Calculated properties

At the AM05 level, rhombohedral AlCo3Zr2 (space group R-3m) shows a density of states within about 0.2 eV of the Fermi level of 0.863 states/eV per atom. At the LDA (VWN)+SOC level, sudovikovite (PtSe2) ([11-20]–[0001] shear strain: +0.75%) shows a density of states within about 0.2 eV of the Fermi level of 0.245 states/eV per atom and a mean Fermi velocity of 3.659 10⁵ m/s. According to HSE06, B2 CuTi (space group Pm-3m) (at the lattice parameters of TiRu) has a density of states within about 0.2 eV of the Fermi level of 0.452 states/eV per atom, a spin polarisation near the Fermi level of -9.63 % and a largest spin moment on one atom of 0.881 μB. According to r2SCAN, monoclinic Al2Fe2La2C (space group C2/m) ((001) plane strained biaxially by +1.6%) has a density of states within about 0.2 eV of the Fermi level of 0.633 states/eV per atom, an energy relative to the unstrained cell of 4.514 meV/atom and a mean in-plane stress, positive in tension of 2.271 GPa. According to PBEsol, tetragonal Ni2LaP2 (space group I4/mmm) ((001) plane strained biaxially by -1%) has a density of states within about 0.2 eV of the Fermi level of 0.369 states/eV per atom, a Drude plasma energy (mean over directions) of 3.924 eV, a Drude plasma energy (in the basal plane) of 3.750 eV, a Drude plasma energy (along c) of 4.250 eV, a resistivity times mean free path, ρλ (mean over directions) of 15.63 10⁻¹⁶ Ω m² and a resistivity times mean free path, ρλ (in the basal plane) of 17.39 10⁻¹⁶ Ω m². At the mBEEF level, cubic RuMoW2 (space group Fm-3m) shows a density of states within about 0.2 eV of the Fermi level of 1.012 states/eV per atom and a mean Fermi velocity of 4.227 10⁵ m/s. According to mTASK, Zn3SnO (space group Pm-3m) has a density of states within about 0.2 eV of the Fermi level of 0.256 states/eV per atom. According to PBEsol, L21 InCu2Sc has a density of states within about 0.2 eV of the Fermi level of 0.367 states/eV per atom and a mean Fermi velocity of 5.944 10⁵ m/s. At the HSE06 level, IrGa2 (space group Immm) shows a density of states within about 0.2 eV of the Fermi level of 0.141 states/eV per atom, a shear modulus (Hill average) of 107.4 GPa, a Young's modulus (Hill average) of 271.9 GPa, a Poisson's ratio (Hill average) of 0.266, a longitudinal speed of sound in a polycrystal of 5.116 km/s and a transverse speed of sound in a polycrystal of 2.890 km/s. According to rVV10, monoclinic Mo2SSeTe2 (space group Pm) (at the lattice parameters of Ti2SSeTe2) has a density of states within about 0.2 eV of the Fermi level of 0.488 states/eV per atom. At the r²SCAN+SOC level, tetragonal NiPd2Ta (space group P4/mmm) shows a density of states within about 0.2 eV of the Fermi level of 1.177 states/eV per atom, a largest spin moment on one atom of 0.299 μB and a largest orbital moment on one atom, in size of 0.087 μB. According to rSCAN, trigonal Cd2Pd2MgBa (space group P-3m1) has a density of states within about 0.2 eV of the Fermi level of 0.423 states/eV per atom.